Computed values

cubic PtSbSe (P213), (001) surface plane, 12.7 Å thick layer by rev-vdW-DF2 (remark: doubtful: it includes the strain energy of another functional's geometry) -> surface energy 0.55 J/m²
monoclinic Ba2AlSiP (P21/m), (010) surface plane, 13.0 Å thick layer by MACE-MPA-0 (machine-learned potential) -> surface energy 0.64 J/m²
tetragonal zirconium platinum germanide Zr2PtGe2 (P4/mbm), (100) surface plane, 9.8 Å thick layer by optB88-vdW (remark: doubtful: it includes the strain energy of another functional's geometry) -> surface energy 1.56 J/m²
tetragonal intermetallic Mg2Rh (I4/mmm), (110) surface plane, 8.9 Å thick layer by WC (remark: doubtful: it includes the strain energy of another functional's geometry) -> surface energy 1.45 J/m²
orthorhombic intermetallic Ta3W2Mo (Cmmm), (010) surface plane, 13.6 Å thick layer by EAM (force field) -> surface energy 2.14 J/m²
monoclinic titanium niobium carbide TiNb2C2 (C2/c), (110) surface plane, 4.4 Å thick layer by PET-MAD-S 1.6 (machine-learned potential) -> surface energy 3.25 J/m²
tetragonal intermetallic Mg2Y (I41/amd), (001) surface plane, 13.8 Å thick layer by DFT-LDA (remark: doubtful: it includes the strain energy of another functional's geometry) -> surface energy 0.99 J/m²
tetragonal cobalt zinc germanide Co2ZnGe (P4/mmm), (110) surface plane, 8.0 Å thick layer by HSE06 hybrid DFT (remark: doubtful: it includes the strain energy of another functional's geometry) -> surface energy 1.46 J/m²
monoclinic copper germanide Cu5Ge (C2/m), (100) surface plane, 11.4 Å thick layer by SG4 (remark: doubtful: it includes the strain energy of another functional's geometry) -> surface energy 1.68 J/m²
SrMgSn (Pnma), (001) surface, 8.7 Å film by r2SCAN meta-GGA -> surface energy 0.72 J/m²
KMoPO5Cl (P4/nmm), (100) surface, 12.9 Å film by PET-OMat-S (machine-learned potential) -> surface energy 0.40 J/m²
TlFeBr3 (Pnma), (001) surface, 15.1 Å film by SevenNet-0 (machine-learned potential) -> surface energy 0.06 J/m²
trigonal radium calcium arsenide RaCa2As2 (P-3m1), (10-11) surface plane, 11.2 Å thick layer by HISS+SOC (remark: doubtful: it includes the strain energy of another functional's geometry) -> surface energy 0.45 J/m²
VCr2Pt8 (Immm), (001) surface, 11.5 Å film by HSE06 hybrid DFT (remark: doubtful: it includes the strain energy of another functional's geometry) -> surface energy 1.87 J/m²
monoclinic La4BBrCl4 (C2/m), (010) surface plane, 8.2 Å thick layer by DFT (PBEsol) -> surface energy 0.65 J/m²
rhombohedral intermetallic Be6NiZn (R-3m), (11-20) surface plane, 7.3 Å thick layer by DFT (PBEsol) -> surface energy 1.85 J/m²